Calculated properties

| Compound | Symmetry | Case | Functional | Remark | ¹⁷⁷Hf HFC principal value Aii (lowest in magnitude) [MHz] | Intermediate-magnitude principal value of the ¹⁷⁷Hf hyperfine tensor [MHz] | Hafnium-177 hyperfine interaction tensor eigenvalue farthest from zero [MHz] |
|---|---|---|---|---|---|---|---|
| monoclinic HfO2 | P21/c | interstitial Rh, charge 0, spin 1/2, about C1 symmetry, nucleus: Hf with 7 O at 2.13 to 2.26 Å and 1 Rh at 2.46 Å, 2.46 Å from the atom with the most spin | HSE06 | hardly checked against measurements for such a metal; this charge is never the stable one; the isotropic part lacks core polarization | -15.3 | -15.5 | -18.7 |